ZrRu4Zn2Ge (P4/mmm)
functional: r²SCAN
mean spins with what they induce (Ru): 0.29 μB

Tl2Mn(H2P2O7)2·2H2O (P-1)
functional: r²SCAN+U
mean spins with what they induce (Mn): 5 μB

VSrO₃ (I4/mcm, tetragonal)
functional: r²SCAN+U
mean spins with what they induce (V): 1 μB

CuPd₄V (Pmmm, orthorhombic)
functional: r²SCAN
mean spins with what they induce (V): 1.44 μB

VFeAsO₆ (P4₂nm, tetragonal)
functional: r²SCAN+U
mean spins with what they induce (Fe): 5 μB
mean spins with what they induce (V): 1 μB

IrSrF₆ (R3̄, rhombohedral)
functional: r²SCAN
mean spins with what they induce (Ir): 1 μB

LiEu₂CN₂Br₃ (Fd3̄m, cubic)
functional: r²SCAN+U
mean spins with what they induce (Eu): 6.98 μB

IrY₂CaO₆ (P2₁/c, monoclinic)
functional: r²SCAN
mean spins with what they induce (Ir): 1 μB

V5Cr (Cmmm)
functional: r²SCAN
mean spins with what they induce (Cr): 1.22 μB

Sr3CoRhO6 (C2/c)
functional: r²SCAN+U
mean spins with what they induce (Co): 3 μB
mean spins with what they induce (Rh): 1 μB

C₁₄H₁₀CuN₂O₈ (P1̄, triclinic)
functional: r²SCAN+rVV10
mean spins with what they induce (Cu): 1 μB

Ba2MnPtO6 (P-3m1)
functional: r²SCAN+U
mean spins with what they induce (Mn): 3 μB

EuMn4Al8 (I4/mmm)
functional: r²SCAN+U
mean spins with what they induce (Eu): 7.17 μB
mean spins with what they induce (Mn): 2.89 μB

Co₂C (Pnnm, orthorhombic)
functional: r²SCAN
mean spins with what they induce (Co): 0.64 μB

Y2ScSb2 (P4/mbm)
functional: r²SCAN
mean spins with what they induce (Y): 0.26 μB
mean spins with what they induce (Sc): 0.39 μB

MnCu₂AsO₆ (P1, triclinic)
functional: r²SCAN+U
mean spins with what they induce (Mn): 4 μB